r2SCAN+rVV10 gives Mo3WTe2S6 [P-6m2] a theoretical band gap E_g of 0.0 eV.

r2SCAN+U gives manganese titanium niobium oxide (MnTi2NbO8) [Cmmm] a stiffness coefficient c44 of 94.6 GPa, a stiffness coefficient c55 of 74.6 GPa and a stiffness coefficient c66 of 36.5 GPa.

DFT-r2SCAN predicts that Sr2NiCuSn4 intermetallic [Amm2] has a stiffness coefficient c44 of 27.9 GPa, a stiffness coefficient c55 of 42.3 GPa and a stiffness coefficient c66 of 34.2 GPa.

DFT-r2SCAN predicts that indium chromium zirconium sulfide (In2CrZr2S6) [C2/m] has a nearest-neighbour bond length d(Cr–S) of 2.45 Å, a nearest-neighbour bond length d(Zr–S) of 2.56 Å and a nearest-neighbour bond length d(In–S) of 3.09 Å.

DFT-r2SCAN gives La2Mg4FeCu intermetallic [Amm2] a DOS at the Fermi level of 0.57 per eV per atom.

DFT-r2SCAN predicts that Ag6ZnIn2 intermetallic [P42/mnm] has an average QTAIM atomic volume of Ag of 18.3 Å³, an average QTAIM atomic volume of Zn of 15.0 Å³ and an average QTAIM atomic volume of In of 18.4 Å³.

r2SCAN+rVV10 predicts that Sr8As5S [I-4] has a DOS at the Fermi level of 0.56 per eV per atom.

DFT-r2SCAN predicts that Ca2InGa2 [C2/m] has a cell volume per atom of 25 Å³ per atom.

DFT-r2SCAN predicts that NiRhIr intermetallic [Imm2] has an interband contribution to ε_2 at 0.5 eV of 220, an interband contribution to ε_2 at 0.75 eV of 134, an interband contribution to ε_2 at 1 eV of 94, an interband contribution to ε_2 at 1.25 eV of 72, an interband contribution to ε_2 at 1.5 eV of 57 and an interband contribution to ε_2 at 2 eV of 33.

DFT-r2SCAN predicts that SmMgIn intermetallic [P-62m] has a lightness (L*) of 82, a CIE 1976 a* coordinate of -6, a CIE b* of 8 and a CIELAB chroma C* of 10.

r2SCAN+U gives Fe2GeO5 [Cmcm] a bulk modulus divided by modulus of rigidity of 2.52, a longitudinal speed of sound of 7.78 km s⁻¹, a transverse wave speed c_T of 3.97 km s⁻¹, an average sound velocity of 4.44 km s⁻¹, a T_D of 594 K and a minimal lattice thermal conductivity (k_min) of 1.8 W/mK.

r2SCAN+rVV10 predicts that potassium lithium yttrium telluride (KLiY2Te4) [Cmcm] has a heat of formation of -1.6 eV per atom.